CaHf₄N₅ [R-3m] / DFT-r2SCAN / bulk modulus B0 235 GPa
TlAsF₆ [R-3] / DFT-r2SCAN / bulk modulus B0 20 GPa